First-principles data

compound; symmetry; case; theory; remark; result
trigonal silicon dioxide; P3121; α-quartz structure, in shear on (11-20) along [0001], other stresses relaxed; r2SCAN meta-GGA; the indices depend on the axes' setting, which may be turned 180° about c from the usual one; Cauchy shear stress at 10.5% shear strain 3.66 GPa
cubic aluminium; Fm-3m; in shear on (111) along [11-2], other stresses relaxed; DFT (PBEsol); -; "Cauchy shear stress at 1.4% shear strain 0.41 GPa; Cauchy shear stress at 3.5% shear strain 1.01 GPa; Cauchy shear stress at 7% shear strain 1.96 GPa; Cauchy shear stress at 10.5% shear strain 2.59 GPa; Cauchy shear stress at 14% shear strain 3.03 GPa"